First-principles data

Within DFT (PBEsol), the Nb$_{2}$AsP(100) surface [Imm2, #44] (5.0 Å film) is found to have a surface energy per unit area of 2.7 J/m².